With HSE, we obtain for B on Al's site next to Si on Al's site in wurtzite AlN (P63mc) (charge 0, spin 1/2, about C1 symmetry, nucleus: Al with 4 N at 1.89 to 1.94 Å, 3.09 Å from the atom with the most spin) (remark: the isotropic part lacks core polarization) a principal ²⁷Al hyperfine value (smallest in size) of 27.1 MHz, a principal ²⁷Al hyperfine value (middle in size) of 27.8 MHz and a principal ²⁷Al hyperfine value (largest in size) of 32.9 MHz. With HSE, we obtain for the (Ca_Al + Ca_Al) complex in α-alumina (charge -1, spin 1/2, about C1 symmetry, nucleus: Al with 6 O at 1.82 to 1.97 Å, 1.92 Å from the atom with the most spin) (remark: the isotropic part lacks core polarization) a principal ²⁷Al hyperfine value (smallest in size) of -17.1 MHz, a principal ²⁷Al hyperfine value (middle in size) of -18.3 MHz and a principal ²⁷Al hyperfine value (largest in size) of -19.3 MHz.